thiospinel In$_2$FeS$_4$, no spin; DFT (PBEsol); density of states within about 0.4 eV of the Fermi energy: 0.895 states/eV per atom; ΔE relative to the FM-initialized calculation: 787.9 meV per Fe atom
ordered TiMo$_{0.5}$W$_{0.5}$Si$_4$ (C222); TPSS; density of states within about 0.4 eV of the Fermi energy: 0.354 states/eV per atom
titanium molybdenum tantalum oxide TiMo$_2$TaO$_8$ (Pmm2); LDA+U; density of states within about 0.4 eV of the Fermi energy: 0.295 states/eV per atom
ordered W$_{0.5}$Mo$_{0.5}$N (P3m1); DFT (PBEsol); density of states within about 0.4 eV of the Fermi energy: 0.460 states/eV per atom; configurational energy relative to the ordered P$\bar{6}$m2 structure containing 12% unlike pairs: -1.296 meV per atom
ordered In$_{0.5}$Ga$_{1.5}$SbN$_3$ (P31m); DFT (PBE); density of states within about 0.4 eV of the Fermi energy: 0.129 states/eV per atom
intermetallic IrCo$_2$CuAl$_2$ (P$\bar{4}$m2); DFT (PBEsol); density of states within about 0.4 eV of the Fermi energy: 0.988 states/eV per atom; spin polarization near E$_F$: -59.64 %; maximum local spin moment: 1.650 Bohr magnetons
ordered CoGe$_{0.25}$Si$_{0.75}$ (P2$_1$), at 7.5 GPa; r2SCAN meta-GGA; density of states within about 0.4 eV of the Fermi energy: 0.314 states/eV per atom
ordered Ta$_{0.5}$Nb$_{0.5}$N (P$\bar{6}$), +3% biaxial strain in the (0001) plane, other dimensions held; PW91; density of states within about 0.4 eV of the Fermi energy: 0.140 states/eV per atom
orthorhombic NiTiSi (Pnma), +2% biaxial strain in the (001) plane; RPBE; density of states within about 0.4 eV of the Fermi energy: 0.599 states/eV per atom
intermetallic ThNi$_4$Al$_8$ (I4/mmm); DFT (PBEsol); density of states within about 0.4 eV of the Fermi energy: 0.384 states/eV per atom; shear modulus (VRH average): 87.05 GPa; modulus of elasticity (Hill average): 214.9 GPa; elastic modulus C$_{11}$: 285.6 GPa; elastic modulus C$_{12}$: 67.24 GPa; elastic modulus C$_{13}$: 63.69 GPa
manganese nickel sulfide MnNiS$_2$ (P4/mmm); DFT-LDA; density of states within about 0.4 eV of the Fermi energy: 0.721 states/eV per atom; spin polarization near E$_F$: -16.76 %; maximum local spin moment: 3.131 Bohr magnetons; ΔE relative to the R$\bar{3}$m configuration: -13.14 meV per atom
InAgPBr (P2/m); DFT (PBEsol); density of states within about 0.4 eV of the Fermi energy: 0.282 states/eV per atom
Ge$_2$Pb$_9$C (P3m1); r²SCAN+rVV10; density of states within about 0.4 eV of the Fermi energy: 0.323 states/eV per atom
GeGa$_4$Te$_7$ (P$\bar{3}$m1); rev-vdW-DF2 (remark: doubtful); density of states within about 0.4 eV of the Fermi energy: 0.475 states/eV per atom
hafnium niobium titanium oxide HfNbTi$_2$O$_8$ (Cm), -0.8% biaxial strain in the (100) plane; DFT (PBEsol) (remark: doubtful); density of states within about 0.4 eV of the Fermi energy: 0.305 states/eV per atom
ordered Hf$_{0.25}$Zr$_{0.25}$Ti$_{0.5}$Si$_{0.5}$Ge$_{0.5}$ (Pm), -1% biaxial strain in the (100) plane; r2SCAN meta-GGA; density of states within about 0.4 eV of the Fermi energy: 0.342 states/eV per atom; energy relative to the unstrained structure: 2.900 meV per atom; half-trace of the in-plane stress tensor (compression negative): -2.725 GPa
cadmium tin sulfide CdSnS$_2$ (I4/mcm); DFT (PBEsol); density of states within about 0.4 eV of the Fermi energy: 0.342 states/eV per atom
Ta3W3Al2C4 (P-3m1); DFT (PBE); density of states within about 0.4 eV of the Fermi energy: 0.465 states/eV per atom
yttrium scandium nitride YSc$_2$N$_3$ (C2/m), -0.75% uniaxial strain along [010]; DFT-LDA; density of states within about 0.4 eV of the Fermi energy: 0.046 states/eV per atom; energy relative to the unstrained structure: 0.814 meV per atom; applied uniaxial stress (σ > 0 for tension): -2.761 GPa
VW2MoSe8 (P-6m2); PBE+D3(BJ); density of states within about 0.4 eV of the Fermi energy: 0.172 states/eV per atom; spin polarization near E$_F$: -21.80 %; maximum local spin moment: 0.833 Bohr magnetons
CoSrSeO$_2$ (P4/mmm); DFT (PBE) (remark: doubtful: the average over energy may be far from the value at the Fermi level itself, and can even change the other way); density of states within about 0.4 eV of the Fermi energy: 0.754 states/eV per atom
intermetallic FeCo$_2$PtAl$_8$ (P4/mmm), at 4 GPa; SCAN; density of states within about 0.4 eV of the Fermi energy: 0.538 states/eV per atom
intermetallic PdAu$_4$Cu$_3$Sn$_4$ (C2/m), +0.8% uniaxial strain along [010]; DFT-LDA; density of states within about 0.4 eV of the Fermi energy: 0.315 states/eV per atom; energy relative to the unstrained structure: 0.463 meV per atom; applied uniaxial stress (σ > 0 for tension): 0.997 GPa
GaAlNSb (P3m1); r2SCAN meta-GGA (remark: doubtful); density of states within about 0.4 eV of the Fermi energy: 0.256 states/eV per atom
niobium tungsten molybdenum selenide NbWMo$_2$Se$_8$ (P3m1), -3% biaxial strain in the (0001) plane; rev-vdW-DF2; density of states within about 0.4 eV of the Fermi energy: 0.255 states/eV per atom
ordered Co$_2$Si$_{0.25}$Ge$_{0.75}$ (P$\bar{6}$m2); WC; density of states within about 0.4 eV of the Fermi energy: 1.261 states/eV per atom
molybdenum oxide Mo$_3$O (P$\bar{3}$1c), at 1.5 GPa; DFT (PBEsol); density of states within about 0.4 eV of the Fermi energy: 0.797 states/eV per atom
SbSn$_2$ (P2); DFT (PBEsol) (remark: doubtful); density of states within about 0.4 eV of the Fermi energy: 0.503 states/eV per atom
ZnMn2Te4 (Fd-3m); DFT (PBE); density of states within about 0.4 eV of the Fermi energy: 0.474 states/eV per atom; spin polarization near E$_F$: 45.58 %; maximum local spin moment: 3.784 Bohr magnetons
tantalum molybdenum sulfide TaMo$_3$S$_8$ (P$\bar{6}$m2), +3% biaxial strain in the (0001) plane, other dimensions held; DFT-LDA; density of states within about 0.4 eV of the Fermi energy: 0.182 states/eV per atom
intermetallic Ni$_2$Ga (Cmmm); DFT (PBEsol) (remark: doubtful); density of states within about 0.4 eV of the Fermi energy: 0.889 states/eV per atom
C14 CrBe$_2$, -2.4% biaxial strain in the (10-10) plane; DFT (PBEsol) (remark: doubtful); density of states within about 0.4 eV of the Fermi energy: 0.370 states/eV per atom